Calculated properties

Crystal & Symmetry & System & Method & Remark & Energy of formation [eV] \\
\hline
Ba$_2$CuGe$_4$Pt$_3$ & P$\bar{4}$m2 & neutral Cu-on-Pt antisite (Cu$_\text{Pt}$) (4-fold site), relative to the pure elements, supercell of 30 atoms & DFT (PBEsol) & - & 1.0 \\
Al$_2$Ga$_4$N$_3$P$_3$ & P2 & neutral P-site vacancy (V$_\text{P}$) (next to 2 Al and 2 Ga), relative to the pure elements, supercell of 24 atoms & DFT-LDA & doubtful: it includes the strain energy of another functional's geometry & 1.6 \\
Al$_2$CuMo & Cmmm & neutral Mo-site vacancy (V$_\text{Mo}$), relative to the pure elements, supercell of 32 atoms & DFT (r2SCAN) & - & 1.3 \\
BFeIr & Fdd2 & neutral C interstitial (C$_\text{i}$), relative to the pure elements, supercell of 24 atoms & DFT (r2SCAN) & - & 2.1 \\
PtSrZn & P4/nmm & neutral Sr-on-Zn antisite (Sr$_\text{Zn}$), relative to the pure elements, supercell of 24 atoms & DFT (r2SCAN) & - & 1.1 \\
K2YSbS4 & P2/m & neutral Y-on-K antisite (site 1 of 2), 32-atom cell, from the pure elements & r2SCAN+D3(BJ) & - & 0.1 \\
AgAl$_9$CuPt & P4mm & neutral C interstitial (C$_\text{i}$), relative to the pure elements, supercell of 48 atoms & DFT (r2SCAN) & doubtful & 1.2 \\
Ba5Ag3 & Fmmm & neutral Ag vacancy (site 1 of 3), 32-atom cell, Ba-rich & hybrid DFT (HSE06) & doubtful: it includes the strain energy of another functional's geometry & 0.4 \\
NaHCN$_2$ & Pbcm & neutral O interstitial (O$_\text{i}$), relative to the pure elements, supercell of 40 atoms & MACE-MPA-0 (machine-learned potential) & - & -0.1 \\
AlBiO$_6$Sr$_2$ & I4/m & neutral O-site vacancy (V$_\text{O}$) (6-fold site), relative to the pure elements, supercell of 30 atoms & r2SCAN+D4 & - & 3.0 \\
SbP & P-1 & neutral O interstitial, 36-atom cell, Sb-rich & SOGGA & doubtful: it includes the strain energy of another functional's geometry & -1.6 \\
Bi$_2$O$_6$Zn & P$\bar{3}$1m & neutral Zn-on-Bi antisite (Zn$_\text{Bi}$), relative to the pure elements, supercell of 27 atoms & MACE-MPA-0 (machine-learned potential) & - & 2.3 \\
Mo$_2$S$_2$SeTe & P$\bar{6}$m2 & neutral Se-on-S antisite (Se$_\text{S}$) (site 2 of 2), relative to the pure elements, supercell of 36 atoms & r2SCAN+D3(BJ) & - & 0.4 \\
CdO$_4$Sn$_3$ & P2$_1$/m & neutral Sn-on-Cd antisite (Sn$_\text{Cd}$), relative to the pure elements, supercell of 32 atoms & r2SCAN+rVV10 & - & -1.3 \\
Al$_2$Cu$_4$ScTi & Fddd & neutral Ti-on-Al antisite (Ti$_\text{Al}$), relative to the pure elements, supercell of 32 atoms & DFT (PBEsol) & - & 1.8 \\
Al$_3$IrSc$_4$ & Pmmm & neutral Al-site vacancy (V$_\text{Al}$) (next to 4 Al, 2 Ir and 8 Sc), relative to the pure elements, supercell of 32 atoms & DFT (PBEsol) & - & 1.4 \\
Al$_2$In$_2$N$_3$P & Pm & neutral N-on-P antisite (N$_\text{P}$), relative to the pure elements, supercell of 32 atoms & DFT (PBEsol) & - & -2.0 \\
Ge5Si3 & P-4m2 & neutral Si vacancy (next to 2 Ge and 2 Si), 32-atom cell, Ge-rich & DFT (PBEsol) & - & 2.7 \\
Pd$_2$Zr & I4/mmm & neutral Zr-on-Pd antisite (Zr$_\text{Pd}$), 27-atom host supercell, Zr-rich regime & DFT (PBEsol) & - & 0.3 \\
Bi$_5$La$_8$Si & I$\bar{4}$ & neutral La-site vacancy (V$_\text{La}$) (8-fold site), relative to the pure elements, supercell of 28 atoms & DFT (PBEsol) & - & 2.1 \\
ScSbSeTe2 & C2/m & neutral Te-on-Se antisite (next to 6 Sb), 30-atom cell, from the pure elements & DFT-LDA & doubtful: it includes the strain energy of another functional's geometry & 0.4 \\
Cs$_4$HgP$_2$ & R$\bar{3}$m & neutral Hg-on-P antisite (Hg$_\text{P}$), relative to the pure elements, supercell of 28 atoms & r2SCAN+rVV10 & doubtful: it includes the strain energy of another functional's geometry & 1.7 \\
Ga4Al4AsSb7 & P1 & neutral As-on-Ga antisite (site 1 of 4), 32-atom cell, from the pure elements & PET-OMat-S+D3(BJ) (machine-learned potential) & - & 1.3 \\
La3CuAl3Si2 & P31m & neutral Cu interstitial, 27-atom cell, from the pure elements & r2SCAN+D3(BJ)-ATM & - & 1.6 \\